Calculated properties

compound; symmetry; system; functional; result; observed
zinc orthosilicate-II; -; N replacing O (N_O); r2SCAN, against HSE06's band edges; "depth of the donor charge transition level from the CBM 3.73 eV; N defect level depth (deepest level) 1.67 eV; defect acceptor level above the valence band edge 3.07 eV"; -
Hf2Be2Ga; P4/mbm, No. 127; -; DFT-r2SCAN; "shear modulus 105 GPa; Young's modulus 248 GPa"; -
Cs2V5O13; I4mm, No. 107; -; r2SCAN+U; formation energy -2.42 eV per atom; -
Y4O4S3; Amm2, No. 38; -; DFT-r2SCAN; total magnetic moment per atom 0.00 μB/atom; -
β-K2SO4-type thallous selenate; -; -; r2SCAN+rVV10; formation energy -0.93 eV per atom; formation enthalpy -151 kcal/mol, or -0.935 eV/atom (298 K)
ordered Sn0.25Ge0.25Si0.5; I-42d, No. 122; -; r2SCAN+rVV10; calculated VBM–CBM gap 0.69 eV; -
alpha-ThSi2-type calcium disilicide; -; (105) surface plane; DFT-r2SCAN; E_surf 0.81 J/m2; -
CaV3O5; Cmcm; -; DFT-r2SCAN; "density 4.83 g/cm³; formation energy ΔE_cp relative to the most competing phases 5 meV/atom; E_coh per atom 6.10 eV per atom"; -
Hf3Cu4Ge2; P-62m, No. 189; (10-11) surface plane; RPA, on RPBE's structures; ΔE_ads of CO at the RPA level -1.77 eV; -
neodymium pyrosilicate (Nd2Si2O7); P2_1/c, No. 14; -; DFT-r2SCAN; "ε_inf 3.46; frequency of the lowest Γ-point optical mode 60 cm⁻¹; maximum zone-center phonon frequency with LO-TO splitting 1050 cm⁻¹"; -
ordered Zr0.75Ti0.25O2; I-42m, No. 121; face: (1 1 2); r2SCAN+rVV10; contribution of {112} to the surface area of the equilibrium crystal shape (ECS) 11 %; -
Ni3PdSi4; P2_1/m, No. 11; -; DFT-r2SCAN; formation energy -0.46 eV per atom; -